DFT-r2SCAN gives Lu₂Co₃Si₅ (space group C2/c) (remark: the magnetic order is undecided) a maximum magnetic moment on an individual atom of 0.56 μB, a saturation magnetisation μ_0M_s of 0.00 T, a magnitude of the spin polarisation P at the Fermi energy of 0.0 % and a magnetic energy difference ΔE = E_other − EFM (lowest-energy other order) of -4 meV per magnetic atom.
DFT-r2SCAN gives ordered Cs₀.₅Rb₀.₅F (space group R3̄m) a net spin moment of 0.00 μB per atom.
r2SCAN+rVV10 predicts that NaAg₂TaTe₄ (space group P4̄2m) has an atomic volume of 37.6 Å³/atom.
DFT-r2SCAN predicts that MnBi₂ (space group I4/mcm) has a crystallographic density Dx of 10.37 g/cm³, a formation energy with respect to competing phases of 123 meV/atom, a cohesive energy per atom of 2.50 eV/atom and a DOS(EF) of 0.46 per eV per atom.